amorphous In-Zn oxide (In:Zn = 2:1), O atom (bonded to 1 In and 3 Zn; to 2 In and 3 Zn without the defect; 3.71 Å from the defect) at interstitial H (charge -1; as H on metal; nearest metals In at 1.8 Å, Zn at 2.2 Å, Zn at 2.5 Å, In at 2.7 Å and In at 3.0 Å) / HSE06 on r2SCAN geometries (remark: such values missed their lab check; a learned potential made the glass; usually not the lowest form at this charge; includes a lasting rearrangement of the glass) / ¹⁷O quadrupole coupling constant (C_Q): 1.73 MHz
a single Pb adatom on Au(111) / transition-state theory on RPBE with r2SCAN+rVV10's prefactor (remark: the same calculation in r2SCAN+rVV10 missed its lab check on barriers; only a scale, as the barrier is under 3 kT) / per-path rate constant for hopping in the lowest-barrier direction at 25 °C: 6.6e+10 s⁻¹ / per-path rate constant for hopping in the lowest-barrier direction at 100 °C: 1.2e+11 s⁻¹ / per-path rate constant for hopping in the lowest-barrier direction at 250 °C: 2.2e+11 s⁻¹ / per-path rate constant for hopping in the lowest-barrier direction at 400 °C: 3.2e+11 s⁻¹
gaseous BH(tBu)2, name: bis(tert-butyl)borane / G0W0@ωB97X-D3(BJ)//ωB97X-D3(BJ) / binding energy of occupied level 7, counted from the highest, with levels of like energy grouped: 13.8 eV / binding energy of occupied level 8, counted from the highest, with levels of like energy grouped: 15.0 eV / binding energy of occupied level 9, counted from the highest, with levels of like energy grouped: 15.4 eV / binding energy of occupied level 10, counted from the highest, with levels of like energy grouped: 16.6 eV / binding energy of occupied level 11, counted from the highest, with levels of like energy grouped: 18.2 eV / binding energy of occupied level 12, counted from the highest, with levels of like energy grouped: 19.1 eV
hydroxyl-terminated bixbyite Y$_{2}$O$_{3}$(111) (3.1 bridging OH nm⁻²) with an additional 4.1 HCl nm⁻² adsorbed, removal of one surface atom as YCl3(g), 1.94 nm² slab cell / RPBE//r2SCAN+rVV10 (remark: not checked against measurements; a rebuilt layer, which a real surface needn't reach; an upper bound) / removal energy at the easiest site found, with any ligands taken from the surface: 4.45 eV
an extra P atom in amorphous W2C, relaxed from the largest voids, mean over sites / PBEsol on r2SCAN geometries (remark: the same calculation in r2SCAN missed its lab check; a learned potential made the glass; an estimate, as the glass settled further at some sites; the glass settled further at some sites; single hops understate the barrier to diffusion) / saddle-point energy of the lowest-barrier hop relative to bulk P: 1.53 eV
amorphous 3:2:1 indium-gallium-zinc oxide, O atom (bonded to 3 In and 1 Zn; 2.88 Å from the defect) at an O vacancy holding two H (charge +2; as one H on metal and a hydroxyl; the missing O was bonded to 2 In, 1 Ga and 1 Zn; nearest metals Zn at 1.8 Å, Ga at 1.9 Å, In at 2.8 Å, In at 2.8 Å and In at 3.2 Å) / LAK on r2SCAN geometries (remark: such values missed their lab check; a learned potential made the glass; the sign means little, as η is near 1) / ¹⁷O quadrupole coupling constant (C_Q): 1.78 MHz
monoclinic hafnium oxide in P2$_{1}$/c, #14, defect pair of a Sr substitutional on Hf and a N substitutional on O, most favourable atomic arrangement for each defect charge / DD-r2SCAN (remark: not checked against measurements) / relaxation volume ΔV$_{rel}$ of the +3 charge state, Fermi energy at the valence band edge: 12.9 Å^3 / charge-state +3 relaxation volume, Fermi level pinned to the conduction band edge: 16.7 Å^3 / formation energy shift per percent of tensile biaxial (001) strain, q = +3, at E$_{F}$ = E$_{V}$: -250 meV/% / ∂E$_{form}$/∂ε for [100] uniaxial loading with free lateral relaxation, tensile strain positive, charge +3, Fermi energy at the VBM: -38 meV/%
(CH₃)₂NNH₂(ads) → N(CH₃)₂(ads) + NH₂(ads) on EtCp-precovered Mo(110) (2.3 (EtCp) per nm²), in-plane cell area 1.75 nm² / harmonic transition-state theory on RPBE//rev-vdW-DF2 (remark: any barrier to entering the layer is left out; may be too fast, as any rise to the separated fragments isn't counted) / log10 γ (reaction probability per gas-phase collision with the surface, no blocking by the layer, 300 °C): -16.5
gas-phase addition of BCl$_{3}$ to Ta((CH$_{3}$)$_{3}$CN)(N(CH$_{3}$)$_{2}$)3 giving Ta(BCl$_{2}$NC(CH$_{3}$)$_{3}$)(N(CH$_{3}$)$_{2}$)3Cl / PBE0-D3(BJ)//ωB97X-D3(BJ) (remark: not checked against measurements; a species has a lower, rearranged form) / H(products) − H(reactants) at 298 K: -170.3 kJ/mol
carbon in Fd$\bar{3}$m, #227, defect pair of H at an interstitial site and Sn at a substitutional site, total spin moment of 1 μB in the 0 charge state and 0 μB in the -1 charge state / HISS (remark: the pair isn't bound at some charges; such values missed their lab check) / spectral width of the emission at T = 0 K (e⁻ capture, initial q = 0): 0.34 eV / free-to-bound emission linewidth at 0 K (hole capture in charge state -1): 0.31 eV
symmetric [1$\bar{1}$00]-tilt grain boundary on (11$\bar{2}$1) in hcp Ru, cutoff 450 eV, 40-site bicrystal, shortest transverse dimension 4.7 Å, GBs spaced 13 Å, strained in tension along the normal at 0 K with transverse lattice vectors frozen / DFT (r2SCAN) (remark: not checked against measurements; usually a few % past an instability) / peak normal stress σ$_{max}$ in an ab initio tensile test: 35.3 GPa
Al(N(CH3)2)3 adsorbed on Al/Sc-terminated Al3Sc(111) precovered with 5.4 I per nm², slab cell with a surface area of 2.03 nm² / RPBE//rev-vdW-DF2 (remark: the same calculation in rev-vdW-DF2 missed its lab check on clean surfaces; the surface itself rearranges) / adsorption energy, with more negative values meaning stronger binding: 1.66 eV
gas-phase dissociative ionization e⁻ + ZrPh(OMe)3 → Zr(OMe)3 + Ph⁺ + 2 e⁻ / r2SCAN-D4//ωB97X-D3(BJ) (remark: not checked against measurements) / thermochemical threshold at 0 K: 11.48 eV
titanium nitride in Fm$\bar{3}$m, #225, self-supporting film (orientation (100), thickness 1.06 nm), 5 atomic planes, ordered array of 5.6 Cl adatoms per nm² on the upper surface, at 300 K, current flow in the [001] direction / PBEsol on rescaled r2SCAN geometries (remark: not checked against measurements) / ballistic conductance per unit width: 13.9 G₀/nm / ballistic conductance per unit area: 1.03 ×10¹⁵ S/m² / ballistic conductance per unit area normalised by its bulk value: 0.905 / σ/σ$_{bulk}$ in the constant relaxation time approximation with τ = τ$_{bulk}$: 0.780 / fraction of the adsorbate-free film's ballistic conductance along the same lattice direction: 0.858
diniobium nitride in P$\bar{3}$1m, #162, Ge hopping between interstitial positions / DFT (r2SCAN) (remark: not checked against measurements; a lower, disordered structure isn't counted) / migration energy in the (001) plane: 2.06 eV / migration energy for three-dimensional diffusion: 3.13 eV / formation energy of the highest transition state for Ge migration, referenced to bulk Ge: 6.12 eV / relative energy of the true interstitial configuration, referenced to the most stable configuration with the atom on a host site: 0.66 eV / E$_{m}$ for the direct interstitial mechanism, solute never residing on a host site: 1.40 eV
Mn monomer on Mg(0001) / r2SCAN+rVV10 / shortest distance to an Mg atom at the transition state of the lowest-barrier hop: 2.84 Å / saddle-point height over the outermost atom of the clean surface, lowest-energy hopping path: 2.03 Å / absolute Hirshfeld spin moment of the adatom at the saddle point of the easiest hop: 4.97 μ_B
hydrolytic Si–O bond scission of Si(OH)$_{3}$-OH by H$_{3}$O⁺ in aqueous acid, with 1 more explicit water and 1 M etchant, adduct-forming associative path / ωB97M-V/SMD//B3LYP-D4 (remark: this method missed its lab check; with so few waters the barrier may be far off) / electronic part (gas phase) of the Gibbs activation barrier at 25 °C: -88.6 kJ/mol / implicit-solvent correction to the activation free energy at 25 °C: 84.0 kJ/mol / zero-point vibrational energy (ZPVE) contribution to the Gibbs energy of activation at 25 °C: 17.7 kJ/mol / thermal enthalpy term ΔH‡_therm of the Gibbs energy of activation at 25 °C: 0.6 kJ/mol / entropy correction (-TΔS) to the Gibbs activation energy at 25 °C: 42.2 kJ/mol
bare wurtzite ZnO(10-10), ordered monolayer of the carboxylic acid C12H25NO2 (R-COOH → RCOO* + H*, R = 11-aminoundecyl, H* on a surface anion), 3.98 molecules per nm², 2 per cell / r2SCAN+rVV10 on rev-vdW-DF2 geometries (remark: this kind of calculation missed its lab check; such changes were mostly too negative) / coating-induced vacuum level shift without band bending: -1.82 eV
bare β-Si3N4(10-10), Cl atom (in ClH2Si; bonded to Si) of reacted SiH2Cl2 (split into ClH2Si (on N) and Cl (on Si)), coverage 0.76 per nm² / HSE06 ΔSCF on r2SCAN+rVV10 geometries (remark: not checked against measurements; other products may be lower) / Cl 2p3/2 XPS chemical shift referenced to the Cl atom bonded to Si in the free SiH$_{2}$Cl$_{2}$ molecule: -1.02 eV
a-SiO$_{2}$ on monolayer MoS$_{2}$, O atom (bonded to 1 H at 1.38 Å and 1 Si at 1.55 Å with an angle of 134°; 0.0 Å from the defect's centre; 1.5 Å into the amorphous SiO2 from the interface) at an O dangling bond (backed by one Si) (charge -1; 1.5 Å into the amorphous SiO2 from the interface) in a stack / PBEsol ΔSCF on HSE06+D3(BJ) geometries (remark: atoms' shifts narrowly missed their lab check; one small model of the interface) / E$_{B}$ − ⟨E$_{B}$⟩ for O 1s (average taken inside the amorphous SiO$_{2}$ without the defect): -3.94 eV / initial-state contribution to the O 1s core-level shift relative to the mean line position inside defect-free amorphous SiO$_{2}$: -3.22 eV / final-state contribution to the O 1s core-level shift relative to the mean line inside defect-free amorphous SiO$_{2}$: -0.72 eV
α-Ga2O3 (R-3c) with Nb on 6.25% of the Ga sites (2.6×10²¹ cm⁻³), periodic array of neutral dopants, at the undoped r2SCAN lattice, no spin-orbit coupling / TASK on r2SCAN geometries (remark: the same calculation in HSE06 missed its lab check; other states lie between the host-like edges) / computed shift in bandgap energy from the undoped to the doped crystal (host-like band edges): 0.292 eV
α-cristobalite SiO2(101) with 4.9 single silanols per nm², band of the rock of CH3 bonded to N (mixed with the antisymmetric N-C stretch of CH3 bonded to N; the 3rd highest in wavenumber of 3 such; one mode per cell) at the reacting site after the step O-SiMe3* + Sn(NMe2)4 → O-Sn(NMe2)3* + SiMe3(NMe2) (earlier: SiMe3(NMe2) binds at O-H and loses NMe2 as HNMe2), 1.6 nm² cell / DFT-PBEsol (remark: not checked against measurements; the product may have lower forms; rough, from few k-points) / infrared intensity per cell, sum of the two in-plane polarizations: 1.5 km/mol
amorphous 1:3:2 indium-gallium-zinc oxide, Ga atom (bonded to 4 O; 2.82 Å from the defect) at interstitial H (charge -1; as a hydroxyl; nearest metals Ga at 2.3 Å, Zn at 2.4 Å, Zn at 2.7 Å, In at 2.8 Å and Ga at 2.8 Å) / DFT (r2SCAN) (remark: such values missed their lab check; a learned potential made the glass; metals trap two of the electrons, and in HSE06 such forms are almost never as stable as charge +1; includes a lasting rearrangement of the glass) / C_Q (e²qQ/h) of ⁷¹Ga: -10.0 MHz / quadrupolar asymmetry parameter η$_{Q}$: 0.82
Ru(EtCp)2 adsorbed on bare β-Mo2N(001), not dissociated, surface concentration 0.69E14 cm-2 / rev-vdW-DF2 (remark: partly dissociated, with a bond stretched by over 18%; the surface is metastable, as it has a lower form) / shortest bond length between an Ru atom of the adsorbate and an Mo atom of the surface: 2.36 Å
BH$_{2}$ on the (100) surface of rhodium / rev-vdW-DF2 (remark: this method missed its lab check) / ΔE$_{f}$ [BH$_{3}$(g)/H$_{2}$(g) reference]: -2.79 eV
initially bare ZrN(100), after replacing 2.4 N per nm² by 3 F each, 0.84 nm² cell / r2SCAN+rVV10 / mean Bader charge of added F bonded to 2 Zr: -0.76 e / mean F-Zr bond distance for added F coordinated to 2 Zr: 2.150 Å
diamond-cubic germanium, defect pair of F at an interstitial site and Bi at a substitutional site, at the measured lattice, charge 0, atom: Ge with 1 F at 1.94 Å, 3 Ge at 2.45 Å and 1 Bi at 2.80 Å, 1.9 Å from the defect / r2SCAN ΔSCF (remark: such values missed their lab check; one k-point can split like atoms by about 0.3 eV) / binding-energy shift of the Ge 2p photoemission peak from its position in the defect-free material: 0.23 eV / initial-state contribution to the Ge 2p core-level shift relative to the perfect crystal: 0.10 eV / core-hole screening component of the germanium 2p XPS chemical shift vs. the defect-free crystal: 0.13 eV
bare, unpassivated (101) surface of the anatase polymorph of TiO$_{2}$, surface O atom (bonded to 2 Ti, and to Mg of the adsorbate; level with the adsorbate-free surface's top heavy atom; one of 2 alike) beside intact adsorbed MgCp2, adsorbed at a surface density of 0.86 × 10¹⁴ per cm² / r2SCAN on r2SCAN+rVV10 geometries (remark: partly dissociated, with a bond stretched by over 18%) / net Bader charge of the oxygen atom in the ground state: -1.21 e / q$_{Bader}$(O) with the core hole (hole charge included): -0.78 e / initial-state ΔBE(O 1s) range across like atoms (max − min): 0.18 eV
a-In-Zn-O (cation ratio In:Zn = 5:1), In atom (bonded to 5 O; to 6 O without the defect; 2.48 Å from the defect) at an O vacancy holding two H (charge +2; as one H on metal and a hydroxyl; the missing O was bonded to 2 In and 1 Zn; nearest metals Zn at 1.8 Å, In at 2.2 Å, In at 2.5 Å, In at 3.4 Å and In at 3.4 Å) / LAK on r2SCAN geometries (remark: such values missed their lab check, which had only other elements; a learned potential made the glass) / ¹¹⁵In nuclear quadrupole coupling constant (C_Q): -255 MHz
aqueous conversion of [Ta(C6H12NO3)(OH)2] (distorted octahedral, singlet, ligand bound by 3 alcohol O and 1 amine N) to [Ta(C6H13NO3)(OH)3] (pentagonal bipyramidal, singlet, ligand bound by 2 alcohol O, 1 alcohol OH and 1 amine N, protonated at coordinated alcohol O), balanced by liquid water; ligand, in any protonation state: triethanolamine / PBE0-D3(BJ)/SMD//B3LYP-D4 with no outer waters (remark: not checked against measurements) / standard Gibbs energy change (ΔG°, 25 °C): 35.1 kJ/mol
Eu-doped, O-deficient tetragonal Hf$_{0.5}$Zr$_{0.5}$O$_{2}$ (P42/nmc) with Eu on 12.5% of cation sites and compensating vacancies on 3.12% of O sites, fully relaxed, single Hf$_{14}$Zr$_{14}$Eu$_{4}$O$_{62}$ SQS / DFT (LDA) (remark: not checked against measurements; the tetragonal cell is distorted, and is tetragonal only on average; nearer to cubic than to tetragonal) / shortest edge length of the pseudo-cubic unit cell: 5.077 Å / intermediate axis length of the pseudocubic unit cell: 5.087 Å / longest cell edge in the pseudocubic setting: 5.089 Å
dimerized Si(100) (2×1) with a monolayer of F, one on each dimer atom, N atom (in C2H8NSi; bonded to 2 C and Si) of reacted SiH3(NMe2) (split into C2H8FNSi (with F from the slab, with no bond to the surface) and H (on Si)), adsorbed at a surface density of 0.85 × 10¹⁴ per cm² / r2SCAN on r2SCAN+rVV10 geometries (remark: other products may be lower) / net Bader charge of the nitrogen atom in the ground state: -1.58 e / q$_{Bader}$(N) with the core hole (hole charge included): -1.34 e / ΔN$_{Bader}$ of the adsorbate (core-hole state minus ground state, overestimates charge transfer): 0.09